DFT results

* CaPd2As (Pnma, no. 62): DFT-PBEsol net magnetic moment μ 0.00 μB per atom